First-principles data

crystal	system	theory	remark	result
silanol-terminated α-quartz SiO2(0001) slab (geminal SiOH: 9.7 nm⁻²)	N atom (in C8H26N4Sn; bonded to 2 C and Sn; one of 2 alike) of reacted Sn(NMe2)4 (turned into C8H26N4Sn (with H2 from the slab, on O)), areal coverage of 0.70 per square nanometer	PBEsol ΔSCF on r2SCAN+rVV10 geometries	its lab check passed, but had no case like this; other products may be lower	N 1s XPS binding energy referred to the vacuum level of the surface before adsorption and calibrated to a single measured peak 404.30 eV
bare (10-10)-oriented β-Si3N4 surface	surface N atom (bonded to 3 Si, and to Hf of the adsorbate; 0.3 Å below the adsorbate-free surface's top heavy atom) beside reacted HfCl4 (split into Cl2Hf (on N and Si) and 2 × Cl (on Si)), areal coverage of 0.76 per square nanometer	r2SCAN ΔSCF on r2SCAN+rVV10 geometries	its lab check passed, but had no case like this; other products may be lower	N 1s XPS binding energy referred to the vacuum level of the surface before adsorption and calibrated to a single measured peak 404.50 eV; ΔBE(N 1s) vs. the substrate peak 0.99 eV; N 1s BE shift from the substrate line (initial-state part only) 1.06 eV; N 1s XPS shift due to final-state effects, measured from the substrate's own peak -0.07 eV